First-principles data

| Crystal | Symmetry | System | Functional | Result |
|---|---|---|---|---|
| monoclinic RbScSnO4 | C2/m | - | HSE06 | cell volume per atom 16.8 Å³/atom |
| orthorhombic Na2PdO2 | Immm | - | AMSET without the carriers' screening of phonons (r2SCAN's bands fitted to HSE06's, with spin-orbit coupling) | polar optical phonon (POP) fraction of intrinsic hole scattering at 600 K 96 %; p-type power factor anisotropy at 600 K (AMSET, best-axis peak over worst-axis value at the same doping) 19.6; maximum p-type power factor along the best axis at 600 K from AMSET 15.0 μW/(cm K²); p-type conductivity at p = 10¹⁹ cm⁻³ and 600 K (AMSET) 1 S/cm; AMSET-calculated mobility at 600 K for a hole concentration of 10¹⁹ cm⁻³ 1 cm2/V·s |
| ScZr6N8 | Fm-3m | compare: mixture | LDA | calculated LDA band gap 0.00 eV |
| tetragonal Mg4VO5 | I4/m | - | Boltzmann equation in r2SCAN | fractional contribution of intermode tunnelling to κph at T = 300 K from the phonon Boltzmann equation in r2SCAN 1.54 %; r2SCAN average phonon linewidth-to-frequency ratio at 300 K 0.7 % |
| cubic NaTaN2 | Fd-3m | - | r2SCAN | magnetic moment 0.00 Bohr magnetons per atom |
| monoclinic CuHg2Se3 | Cc | - | r2SCAN | magnetic moment 0.00 Bohr magnetons per atom |
| rhombohedral Ba2CdTeO6 | R-3 | - | r2SCANh | cell volume per atom 14.6 Å³/atom |
| Ba3La4O9 | R3 | - | HSE06 | calculated E_gap 4.40 eV |